Relaxed structures from a DFT study of an O vacancy near the interface of Al2O3 on In-terminated InP(001)

They can include metastable forms and reference structures, such as a clean host or a free molecule. Learned potentials proposed many of the starting structures, and made any amorphous part.

A periodic cell (Al58H2In56O97P48, charge +2), relaxed in r2SCAN:
261
Lattice="11.8136 0 0 0 11.8136 0 0.3338 0.4991 31.6408" pbc="T T T"
In 6.458 5.741 0.009
In 0.494 0.147 0.088
O 7.921 10.88 0.115
In 8.974 3.074 0.158
In 2.758 3.334 0.229
In 11.49 6.323 0.17
In 6.074 0.043 0.438
In 8.93 9.251 0.942
In 2.93 9.095 1.016
P 4.531 4.759 1.541
P 7.416 1.783 1.706
P 10.292 4.655 1.695
P 1.556 1.723 1.818
P 1.358 7.406 1.844
P 7.324 7.495 1.772
P 10.662 10.788 1.881
P 4.56 10.636 2.042
In 5.9 3.277 3.145
In 8.971 0.313 3.209
In 11.826 3.196 3.182
In 3.07 6.065 3.214
In 8.852 6.088 3.257
In 0.059 9.102 3.325
In 2.981 0.329 3.385
In 5.979 8.983 3.376
P 4.558 1.765 4.743
P 1.562 4.603 4.682
P 7.396 4.625 4.744
P 10.378 7.562 4.718
P 7.521 10.555 4.682
P 10.387 1.766 4.753
P 4.435 7.561 4.785
P 1.575 10.543 4.799
In 6.017 0.203 6.163
In 11.857 0.229 6.189
In 3.017 3.165 6.21
In 8.897 3.184 6.231
In 0.092 6.097 6.157
In 5.958 6.104 6.231
In 8.942 9.066 6.195
In 3.023 9.071 6.276
P 1.551 1.673 7.683
P 7.462 1.659 7.701
P 4.49 4.62 7.704
P 10.428 4.639 7.677
P 1.538 7.555 7.696
P 7.459 7.594 7.68
P 10.413 10.534 7.68
P 4.548 10.55 7.688
In 3.033 0.19 9.138
In 5.972 3.136 9.149
In 8.958 6.122 9.132
In 11.873 9.04 9.142
In 8.94 0.176 9.162
In 11.885 3.143 9.152
In 3.017 6.082 9.165
In 5.999 9.059 9.169
P 10.44 1.632 10.645
P 4.506 1.655 10.638
P 7.484 4.623 10.597
P 4.523 7.542 10.629
P 1.547 10.51 10.61
P 1.54 4.616 10.662
P 10.428 7.562 10.662
P 7.489 10.506 10.673
In 8.956 3.145 12.048
In 3.004 9.002 12.041
In 6.005 0.198 12.094
In 3.005 3.106 12.092
In 6.03 6.083 12.086
In 11.9 6.093 12.147
In 8.964 9.02 12.141
In 11.89 11.94 12.123
P 4.547 4.564 13.535
P 4.493 10.469 13.483
P 1.552 1.613 13.602
P 7.506 1.691 13.556
P 10.425 4.566 13.599
P 7.499 7.526 13.633
P 1.554 7.603 13.641
P 10.436 10.464 13.672
In 3.108 6.08 14.94
In 5.978 3.089 15.034
In 6.015 9.114 14.972
In 3.035 11.88 14.976
In 8.948 12.024 15.036
In 11.824 3.027 15.066
In 8.958 5.997 15.089
In 11.888 9.001 15.217
P 4.692 1.351 16.433
P 1.691 4.492 16.36
P 4.655 7.498 16.446
P 7.35 10.678 16.48
P 7.463 4.495 16.592
P 10.412 1.56 16.664
P 10.482 7.341 16.691
P 1.583 10.589 16.667
In 3.048 2.765 17.58
In 8.916 9.082 17.611
In 3.032 8.778 17.774
In 6.45 6.405 17.879
In 0.495 5.866 18.035
In 8.823 2.931 18.117
In 0.308 0.424 18.233
O 1.291 7.746 18.302
In 6.024 12.039 18.417
O 7.353 8.077 18.598
O 1.452 2.094 18.786
O 4.386 3.205 19.143
O 7.643 1.436 19.164
H 9.617 3.957 19.272
O 3.461 6.101 19.426
O 8.487 10.294 19.397
Al 4.648 4.809 19.718
Al 0.903 8.659 19.716
O 4.191 0.516 19.799
O 2.555 9.51 19.831
O 5.5 10.103 19.767
O 0.667 4.774 19.898
O 6.128 5.797 19.894
Al 7.069 9.263 19.883
O 11.084 9.301 19.873
Al 1.088 3.038 20.221
O 11.506 11.755 20.173
Al 9.952 10.771 20.319
Al 3.891 10.661 20.4
Al 4.266 2.133 20.668
Al 7.893 1.512 20.935
O 0.38 7.407 20.936
O 11.4 2.54 20.988
Al 3.395 6.257 21.147
O 6.101 2.505 21.15
O 2.55 2.9 21.241
O 9.456 0.562 21.313
O 4.276 4.648 21.418
Al 0.455 5.725 21.375
O 7.162 8.252 21.363
Al 6.157 6.748 21.471
Al 10.903 8.586 21.607
O 8.551 3.136 21.689
O 9.505 9.776 21.73
Al 11.319 0.863 21.806
Al 10.288 3.378 22.113
O 4.52 7.192 22.067
O 3.182 10.687 22.107
O 7.185 12.103 22.081
Al 6.915 3.741 22.209
O 2.058 5.713 22.167
O 4.24 1.272 22.328
O 10.877 5.067 22.285
O 6.829 5.494 22.544
O 1.182 0.925 22.581
Al 2.956 4.099 22.613
O 9.848 7.531 22.609
O 0.373 9.387 22.592
Al 8.383 8.675 22.699
Al 5.888 1.187 22.866
Al 2.12 9.487 22.855
Al 2.831 0.46 22.994
Al 8.88 11.578 22.999
O 10.755 11.6 23.27
O 10.931 2.404 23.438
O 6.491 2.756 23.611
Al 10.164 6.125 23.633
O 1.52 3.78 23.762
O 2.763 8.161 23.797
O 4.09 4.77 23.873
O 8.404 10.08 23.89
Al 0.957 2.092 23.978
Al 3.715 6.608 24.042
O 7.576 7.762 24.015
O 8.731 1.191 24.128
Al 11.715 10.402 24.067
Al 7.096 6.105 24.26
O 8.85 5.237 24.376
O 1.718 10.394 24.405
O 2.744 1.315 24.54
O 6.06 0.491 24.577
O 11.643 6.425 24.578
O 5.26 6.921 24.822
Al 7.253 1.77 24.86
Al 1.085 5.155 24.892
Al 10.206 1.675 25.088
Al 8.099 9.012 25.313
O 11.993 1.415 25.398
Al 4.985 4.52 25.386
O 6.713 4.815 25.405
O 2.527 6.014 25.372
Al 2.31 8.974 25.353
O 10.913 9.605 25.4
O 6.285 9.597 25.581
O 9.379 7.621 25.763
O 10.151 3.367 25.949
Al 8.453 4.183 25.878
Al 11.279 7.808 25.911
Al 6.01 11.27 26.048
Al 3.635 1.402 26.088
O 4.589 2.944 26.121
Al 5.352 8.197 26.081
O 7.761 2.562 26.275
O 0.987 4.299 26.449
O 3.662 8.722 26.403
O 9.649 0.5 26.46
O 1.147 8.329 26.451
O 4.489 11.797 26.723
O 8.52 9.759 26.912
Al 10.188 10.565 26.92
Al 0.689 0.991 27.004
O 4.445 5.324 26.978
Al 11.344 3.618 27.25
Al 2.573 5.085 27.167
O 11.036 6.53 27.193
O 6.519 7.46 27.231
O 11.998 11.188 27.24
O 2.331 1.45 27.311
Al 9.272 6.667 27.252
O 8.597 5.07 27.43
O 6.874 12.128 27.373
Al 8.372 1.317 27.603
Al 2.547 8.075 27.823
Al 4.781 3.638 27.897
O 11.468 2.011 28.026
O 1.875 6.417 28.123
Al 5.524 6.333 28.272
Al 7.607 8.883 28.275
O 3.042 3.791 28.36
O 10.756 9.444 28.414
Al 5.35 12.146 28.548
O 4.847 2.057 28.602
O 6.121 4.632 28.627
Al 12.028 6.143 28.57
O 4.115 7.524 28.571
O 6.016 9.697 28.591
O 8.796 7.5 28.666
O 8.543 2.692 28.774
O 11.629 4.439 28.827
Al 0.363 10.376 28.78
Al 7.855 4.27 28.914
O 1.956 9.528 28.873
Al 3.029 1.919 28.955
O 9.196 12.126 29.004
O 3.651 11.944 29.337
Al 10.631 1.245 29.427
Al 5.139 8.563 29.581
Al 9.969 8.422 29.691
O 11.429 7.137 29.806
O 8.423 9.563 29.768
O 6.122 7.117 29.914
O 11.764 11.727 29.897
Al 2.986 10.51 29.991
Al 8.046 11.237 30.013
O 6.438 12.029 30.013
O 1.695 2.16 30.133
Al 0.54 3.511 30.193
O 8.105 4.856 30.608
O 10.884 2.5 30.73
O 4.141 9.379 30.719
H 4.238 3.022 30.825
O 1.269 4.763 31.189
O 10.357 8.479 31.433
O 2.088 10.844 31.449

A periodic cell (Al58H2In56O97P48), relaxed in r2SCAN:
261
Lattice="11.8136 0 0 0 11.8136 0 0.3338 0.4991 31.6408" pbc="T T T"
In 0.507 0.142 0.065
In 8.985 3.061 0.138
O 7.894 10.859 0.1
In 2.755 3.317 0.214
In 11.505 6.301 0.154
In 6.065 0.047 0.419
In 8.924 9.237 0.897
In 2.936 9.09 0.995
P 4.518 4.765 1.533
P 7.41 1.788 1.69
P 10.286 4.654 1.686
P 1.543 1.724 1.813
P 1.355 7.412 1.834
P 7.312 7.496 1.753
P 10.645 10.789 1.848
P 4.55 10.646 2.03
In 5.894 3.288 3.13
In 8.966 0.317 3.189
In 11.82 3.206 3.178
In 3.066 6.079 3.207
In 8.845 6.102 3.24
In 0.047 9.118 3.301
In 2.973 0.339 3.378
In 5.976 8.996 3.359
P 4.543 1.789 4.729
P 10.367 1.782 4.739
P 1.548 4.626 4.674
P 7.38 4.649 4.727
P 10.361 7.59 4.699
P 7.506 10.578 4.669
P 4.422 7.589 4.774
P 1.551 10.566 4.782
In 0.077 6.133 6.147
In 6.004 0.234 6.156
In 11.842 0.256 6.185
In 3.007 3.193 6.207
In 8.882 3.213 6.219
In 5.946 6.133 6.223
In 8.929 9.096 6.19
In 3.003 9.104 6.264
P 1.53 1.71 7.67
P 7.438 1.703 7.687
P 4.472 4.66 7.695
P 10.404 4.684 7.654
P 1.509 7.606 7.684
P 7.436 7.633 7.667
P 4.516 10.595 7.668
P 10.389 10.575 7.673
In 3.012 0.237 9.144
In 11.864 3.194 9.139
In 8.939 6.167 9.131
In 8.921 0.232 9.161
In 5.959 3.184 9.159
In 2.995 6.136 9.152
In 5.965 9.106 9.154
In 11.846 9.09 9.155
P 4.476 1.715 10.633
P 10.407 1.711 10.627
P 1.508 4.681 10.631
P 7.469 4.676 10.594
P 4.492 7.598 10.61
P 1.514 10.576 10.611
P 7.442 10.57 10.635
P 10.393 7.614 10.659
In 2.965 9.049 12.043
In 11.865 0.228 12.125
In 5.984 0.26 12.101
In 2.985 3.201 12.084
In 8.945 3.219 12.085
In 6.011 6.15 12.085
In 8.899 9.087 12.123
In 11.868 6.136 12.155
P 4.533 4.642 13.524
P 4.459 10.527 13.458
P 1.502 1.762 13.587
P 7.472 1.764 13.555
P 10.387 4.659 13.64
P 7.457 7.594 13.622
P 1.513 7.65 13.624
P 10.357 10.575 13.591
In 3.018 12.014 14.904
In 3.088 6.145 14.953
In 5.969 9.169 14.983
In 8.903 0.278 15.062
In 5.964 3.18 15.062
In 11.711 9.026 15.123
In 11.779 3.137 15.153
In 8.973 6.163 15.168
P 4.726 1.368 16.402
P 1.775 4.511 16.415
P 1.399 10.73 16.402
P 4.56 7.604 16.48
P 7.297 10.734 16.477
P 7.447 4.586 16.614
P 10.378 1.628 16.682
P 10.533 7.442 16.731
In 2.882 9.097 17.549
In 8.85 9.077 17.53
In 3.108 2.715 17.641
In 6.32 6.42 17.933
In 0.302 0.404 18.209
In 8.809 2.986 18.175
O 1.418 7.834 18.394
In 1.408 5.816 18.463
In 6.048 12.094 18.467
O 7.289 8.089 18.59
O 1.47 2.038 18.792
O 7.739 1.387 19.152
O 4.339 3.339 19.183
H 9.54 4.023 19.343
O 8.584 10.222 19.363
O 2.609 9.915 19.47
O 4.229 0.645 19.732
O 3.199 6.008 19.74
O 5.593 10.235 19.787
O 5.924 5.872 19.943
Al 1.161 8.668 19.93
Al 7.105 9.28 19.895
O 0.678 4.604 19.987
Al 4.485 4.839 20.041
O 11.305 9.306 20.007
O 11.498 11.772 20.126
Al 1.08 2.9 20.274
Al 10.046 10.661 20.326
Al 3.916 10.793 20.322
Al 4.311 2.196 20.755
O 11.998 7.141 20.847
Al 7.904 1.415 20.963
O 11.353 2.468 21.001
O 6.177 2.164 21.12
Al 2.95 6.984 21.238
O 9.476 0.47 21.34
O 2.55 2.918 21.255
O 7.108 8.239 21.378
Al 0.433 5.549 21.453
Al 6.133 6.725 21.526
O 4.692 4.016 21.601
Al 10.901 8.408 21.577
O 8.462 3.065 21.703
O 9.503 9.629 21.681
Al 11.315 0.804 21.811
O 3.172 10.595 21.996
Al 10.198 3.275 22.121
Al 6.625 3.667 22.124
O 4.479 6.906 22.132
O 7.24 11.941 22.132
O 2.097 5.661 22.201
O 4.206 1.12 22.344
O 10.851 4.927 22.36
O 6.852 5.443 22.533
O 1.194 0.884 22.554
Al 3.022 4.069 22.614
O 9.796 7.412 22.617
Al 2.151 9.201 22.557
Al 8.388 8.597 22.695
O 0.333 9.132 22.677
Al 5.883 1.044 22.813
Al 8.899 11.501 23.002
Al 2.791 12.064 23.04
O 10.792 11.494 23.242
O 10.92 2.32 23.438
O 6.413 2.665 23.571
Al 10.172 6.039 23.64
O 1.55 3.722 23.765
O 2.828 8.089 23.79
O 4.106 4.722 23.896
O 8.462 9.996 23.891
Al 0.988 2.034 23.953
Al 3.754 6.534 23.993
O 7.553 7.707 24.026
Al 11.776 10.289 23.999
O 8.748 1.119 24.138
Al 7.138 6.022 24.24
O 1.799 10.386 24.234
O 8.861 5.199 24.429
O 2.738 1.234 24.549
O 6.076 0.424 24.585
O 11.66 6.366 24.572
Al 7.25 1.735 24.795
O 5.266 6.849 24.846
Al 1.116 5.101 24.869
Al 10.221 1.634 25.077
Al 2.371 9.002 25.242
Al 8.118 8.958 25.304
O 12.009 1.412 25.401
Al 4.994 4.503 25.395
O 6.723 4.755 25.411
O 2.554 5.947 25.388
O 10.969 9.581 25.397
O 6.314 9.566 25.592
O 9.409 7.6 25.743
Al 8.454 4.132 25.886
Al 11.327 7.78 25.86
O 10.148 3.32 25.964
Al 5.369 8.161 26.049
Al 3.644 1.376 26.066
O 4.578 2.929 26.143
Al 6.033 11.239 26.058
O 7.758 2.501 26.24
O 1.21 8.327 26.363
O 3.695 8.752 26.356
O 9.68 0.468 26.475
O 0.988 4.275 26.45
O 4.517 11.794 26.749
O 8.551 9.725 26.903
Al 10.227 10.526 26.877
Al 0.71 0.976 26.99
O 4.464 5.304 26.998
Al 2.58 5.077 27.139
Al 11.355 3.59 27.237
O 11.067 6.541 27.181
Al 9.3 6.649 27.226
O 6.537 7.447 27.232
O 12.028 11.173 27.231
O 2.349 1.433 27.312
O 8.616 5.052 27.426
O 6.892 12.088 27.402
Al 8.382 1.29 27.581
Al 2.565 8.081 27.735
Al 4.781 3.63 27.901
O 11.499 1.994 28.038
O 1.895 6.422 28.098
Al 5.53 6.317 28.251
Al 7.633 8.857 28.258
O 3.038 3.786 28.369
O 10.783 9.426 28.409
Al 12.055 6.133 28.547
O 4.129 7.534 28.522
Al 5.352 12.151 28.534
O 4.855 2.061 28.634
O 6.134 4.617 28.634
O 6.062 9.681 28.619
O 8.549 2.68 28.749
O 8.821 7.474 28.653
O 11.634 4.432 28.816
O 1.973 9.517 28.844
Al 0.383 10.365 28.764
Al 3.035 1.91 28.943
Al 7.866 4.259 28.898
O 9.189 12.123 29.023
O 3.655 11.937 29.339
Al 10.635 1.224 29.414
Al 5.145 8.546 29.559
Al 9.994 8.401 29.672
O 11.451 7.114 29.797
O 8.453 9.541 29.767
O 6.1 7.088 29.913
O 11.775 11.712 29.889
Al 2.994 10.491 29.967
Al 8.027 11.211 29.989
O 6.424 12.02 30.012
O 1.716 2.156 30.145
Al 0.547 3.499 30.169
O 8.115 4.844 30.601
O 10.894 2.486 30.72
O 4.144 9.36 30.705
H 4.276 3.005 30.862
O 1.268 4.75 31.182
O 10.369 8.45 31.424
O 2.091 10.829 31.428
In 6.79 6.221 31.634

A periodic cell (Al58H2In56O97P48, charge +2), relaxed in r2SCAN:
261
Lattice="11.8136 0 0 0 11.8136 0 0.3338 0.4991 31.6408" pbc="T T T"
In 6.474 5.731 0.007
In 0.492 0.141 0.091
O 7.934 10.888 0.1
In 8.988 3.075 0.17
In 2.765 3.339 0.231
In 11.495 6.329 0.18
In 6.085 0.047 0.428
In 8.936 9.258 0.939
In 2.936 9.104 1.027
P 4.532 4.774 1.534
P 7.413 1.793 1.703
P 10.294 4.667 1.699
P 1.55 1.734 1.812
P 1.357 7.42 1.848
P 7.321 7.507 1.762
P 10.658 10.801 1.881
P 4.563 10.656 2.036
In 5.898 3.293 3.14
In 8.97 0.331 3.21
In 11.83 3.211 3.184
In 3.073 6.081 3.212
In 8.849 6.11 3.255
In 0.057 9.121 3.326
In 2.981 0.35 3.38
In 5.979 9.002 3.37
P 4.55 1.793 4.736
P 10.379 1.792 4.749
P 1.558 4.629 4.678
P 7.387 4.652 4.735
P 10.368 7.591 4.712
P 7.513 10.581 4.676
P 4.428 7.589 4.779
P 1.567 10.573 4.791
In 0.087 6.131 6.148
In 6.011 0.235 6.155
In 11.85 0.259 6.186
In 3.013 3.195 6.207
In 8.89 3.217 6.223
In 5.952 6.134 6.225
In 8.934 9.099 6.193
In 3.014 9.104 6.268
P 1.538 1.712 7.674
P 7.448 1.7 7.689
P 4.479 4.658 7.697
P 10.417 4.683 7.66
P 1.52 7.602 7.686
P 7.444 7.633 7.672
P 4.53 10.592 7.674
P 10.397 10.576 7.674
In 3.02 0.232 9.131
In 5.964 3.179 9.145
In 11.872 3.191 9.137
In 3.003 6.13 9.147
In 8.951 6.166 9.121
In 11.854 9.086 9.139
In 8.927 0.227 9.155
In 5.979 9.103 9.154
P 4.486 1.705 10.628
P 10.418 1.7 10.63
P 1.519 4.675 10.64
P 7.479 4.67 10.582
P 4.5 7.592 10.612
P 1.522 10.568 10.603
P 7.46 10.562 10.648
P 10.405 7.612 10.657
In 2.967 9.042 12.024
In 5.986 0.249 12.085
In 11.873 0.207 12.108
In 2.993 3.18 12.069
In 8.947 3.209 12.058
In 6.027 6.142 12.058
In 11.88 6.14 12.139
In 8.926 9.081 12.122
P 7.483 1.748 13.544
P 4.554 4.622 13.505
P 4.454 10.516 13.457
P 1.517 1.726 13.588
P 10.39 4.654 13.617
P 7.467 7.585 13.614
P 1.519 7.657 13.633
P 10.395 10.552 13.62
In 3.106 6.135 14.893
In 5.972 9.156 14.948
In 3.017 11.98 14.913
In 8.901 0.249 15.03
In 5.975 3.159 15.033
In 11.765 3.107 15.087
In 8.984 6.154 15.133
In 11.746 9.017 15.166
P 1.802 4.455 16.335
P 4.739 1.346 16.399
P 4.584 7.564 16.462
P 1.442 10.734 16.534
P 7.286 10.722 16.467
P 7.458 4.569 16.581
P 10.355 1.636 16.653
P 10.524 7.416 16.741
In 8.829 9.055 17.477
In 3.105 2.686 17.604
In 2.954 9.052 17.561
In 6.358 6.399 17.888
In 8.803 3.008 18.139
In 0.243 0.508 18.203
In 1.443 5.775 18.335
O 1.364 7.809 18.265
In 6.052 12.092 18.434
O 7.291 8.074 18.579
O 1.445 2.121 18.805
O 7.744 1.395 19.138
O 4.37 3.259 19.163
H 9.572 3.997 19.328
O 8.538 10.234 19.345
O 3.26 5.912 19.626
Al 1.055 8.682 19.737
O 2.64 9.608 19.711
O 4.184 0.574 19.766
O 5.552 10.179 19.795
O 5.971 5.849 19.914
Al 7.08 9.27 19.858
O 0.715 4.759 20.036
Al 4.571 4.773 19.968
O 11.21 9.078 20.091
O 11.49 11.669 20.129
Al 1.095 3.005 20.28
Al 9.893 10.822 20.304
Al 3.923 10.726 20.373
Al 4.331 2.178 20.713
Al 7.912 1.5 20.941
O 11.377 2.52 20.986
O 1.27 7.384 21.001
O 6.201 2.217 21.099
Al 2.973 6.732 21.145
O 9.489 0.579 21.302
O 2.561 2.914 21.27
O 7.128 8.268 21.366
Al 0.601 5.677 21.524
Al 6.113 6.769 21.468
O 4.701 4.052 21.585
O 8.485 3.156 21.691
O 9.418 9.857 21.741
Al 11.307 0.854 21.807
Al 10.822 8.769 21.769
O 4.438 7.106 21.966
Al 10.232 3.385 22.102
Al 6.637 3.721 22.119
O 3.146 10.645 22.079
O 7.264 11.981 22.092
O 4.261 1.19 22.317
O 10.922 5.093 22.302
O 2.231 5.577 22.29
O 6.804 5.508 22.516
O 1.182 0.9 22.56
O 9.862 7.562 22.612
Al 3.088 4.002 22.669
Al 8.318 8.675 22.715
O 0.357 9.329 22.729
Al 5.932 1.084 22.806
Al 2.111 9.468 22.892
Al 2.835 0.432 22.98
Al 8.883 11.532 23.001
O 10.772 11.561 23.263
O 10.928 2.401 23.424
O 6.429 2.703 23.559
Al 10.173 6.142 23.652
O 1.558 3.728 23.801
O 2.767 8.121 23.796
O 4.142 4.738 23.923
O 8.432 10.039 23.928
Al 0.954 2.064 23.968
O 7.578 7.729 24.024
O 8.739 1.17 24.109
Al 3.684 6.528 24.061
Al 7.107 6.061 24.221
Al 11.748 10.445 24.167
O 8.868 5.227 24.364
O 1.762 10.385 24.441
O 2.749 1.293 24.523
O 6.089 0.442 24.554
O 11.671 6.411 24.574
Al 7.245 1.765 24.804
O 5.245 6.916 24.785
Al 1.088 5.101 24.908
Al 10.198 1.656 25.079
Al 8.111 8.977 25.338
O 11.986 1.335 25.368
Al 5.022 4.477 25.419
O 6.737 4.796 25.396
O 2.52 5.973 25.395
Al 2.339 8.94 25.369
O 10.924 9.602 25.448
O 6.298 9.57 25.582
O 9.404 7.596 25.752
O 10.165 3.345 25.941
Al 8.468 4.162 25.863
Al 11.3 7.799 25.929
Al 6.023 11.25 26.035
Al 3.64 1.376 26.075
O 4.608 2.909 26.141
Al 5.364 8.165 26.06
O 7.767 2.537 26.232
O 9.648 0.476 26.45
O 3.681 8.684 26.42
O 0.981 4.267 26.471
O 1.165 8.309 26.458
O 4.495 11.773 26.706
O 8.523 9.725 26.932
Al 0.687 0.974 26.996
O 4.457 5.3 26.984
Al 10.18 10.553 26.955
Al 2.577 5.059 27.177
O 11.05 6.515 27.199
O 6.521 7.432 27.222
O 2.331 1.434 27.294
Al 11.331 3.602 27.264
Al 9.284 6.646 27.25
O 12.002 11.175 27.259
O 8.614 5.046 27.42
O 6.873 12.104 27.371
Al 8.368 1.294 27.579
Al 2.557 8.048 27.843
Al 4.787 3.61 27.917
O 11.463 1.99 28.017
O 1.878 6.391 28.133
Al 5.532 6.313 28.276
Al 7.602 8.852 28.288
O 3.047 3.767 28.364
O 10.76 9.428 28.43
Al 5.351 12.118 28.541
O 4.847 2.03 28.619
O 6.134 4.609 28.628
Al 12.032 6.121 28.585
O 4.117 7.491 28.596
O 6.015 9.672 28.596
O 8.55 2.669 28.745
O 8.803 7.477 28.664
O 11.618 4.422 28.838
Al 0.367 10.362 28.798
Al 3.026 1.89 28.948
Al 7.869 4.248 28.909
O 1.957 9.502 28.884
O 9.199 12.096 28.982
O 3.645 11.914 29.317
Al 10.624 1.228 29.424
Al 5.142 8.541 29.592
Al 9.97 8.404 29.698
O 11.427 7.12 29.812
O 8.42 9.539 29.777
O 6.145 7.105 29.907
O 11.755 11.713 29.907
Al 2.99 10.488 29.996
Al 8.046 11.218 30.003
O 6.437 12.006 30.007
O 1.692 2.138 30.124
Al 0.542 3.493 30.199
O 8.119 4.839 30.599
O 10.88 2.486 30.726
O 4.144 9.362 30.729
H 4.242 3.022 30.828
O 1.273 4.753 31.183
O 10.366 8.48 31.436
O 2.091 10.84 31.447
